TaNbRu5Pt in Pmm2, -3% biaxial strain in the (001) plane, other dimensions held by GGA-PBE → average nearest-neighbor distance 2.681 Å, shortest Ru nearest-neighbour distance 2.681 Å, maximum first-shell bond length around ruthenium 2.746 Å
HfGeO4 in Pmmn by MACE-MPA-0 (machine-learned potential) (remark: doubtful: it relaxed to a cell whose proportions differ from the given one's by over 8%; without LO-TO splitting) → highest optical phonon frequency at Γ 726 cm^-1
Nb2S3Se in P3m1 by PBE+D3(BJ) (remark: doubtful) → density of electronic states g(E) within roughly 0.4 eV on either side of the Fermi level 0.687 states/eV per atom
AlNaCs2F6 in Fm-3m by PBE+D3(BJ) → average electron effective mass 0.46 m_0
C in R-3m, (0001) plane strained biaxially by +2% by HSE → theoretical band-gap energy 0.00 eV; vs experimental value: unstrained C (diamond, Fd-3m): band gap = 5.4 eV (298 K)
GaAlCO in R3m by GGA-PBE → volume per atom 12.5 Å³/atom
tetrataenite (FeNi), shear strain of +1.8% between the [110] and [001] directions by EAM (force field) (remark: without LO-TO splitting) → highest optical phonon frequency at Γ 520 cm^-1
anatase TiO2 in I41/amd, +1.2% uniaxial strain along [001] by GGA-PBEsol → average transverse strain -0.352 %
SnVSe4 in P-3m1, shear strain of +3.6% between the [1-100] and [0001] directions by r²SCAN → magnetic moment per atom 0.19 μB per atom
Cd2SSe in I212121, (001) plane strained biaxially by +2% by r²SCAN → volume per atom 27.4 Å³/atom
AlB3N4 in Pmm2, external pressure of 1.5 GPa by r2SCAN+D3(BJ) → volume per atom 9.6 Å³/atom
ZnAl2SnO6 in P-3m1, +2% biaxial strain in the (0001) plane, other dimensions held by PBE+D3(BJ) → theoretical band-gap energy 0.00 eV
NbN in I41md, (001) plane strained biaxially by -0.75% by PET-OMAD-S (machine-learned potential) (remark: without LO-TO splitting) → highest optical phonon frequency at Γ 534 cm^-1
ReMoS6 in P4/m by GGA-PBEsol → C33 297.2 GPa, C44 24.25 GPa
ZrSe2 in Pca21 by MACE-MPA-0 (machine-learned potential) → energy per atom referenced to the P21/c structure 43.05 meV per atom
Sn2SiGeO8 in Immm by rigid-ion Morse (force field) → volume per atom 10.4 Å³/atom